Computed values

Formula; Space group; Case; Theory; Remark; Calculated band gap [eV]
Cd₂Hg₂S₂SeTe; Pm; +1.6% uniaxial strain along [001]; HSE06; doubtful: the step to a band edge, which was taken from another method's bands, may not hold here; 0.00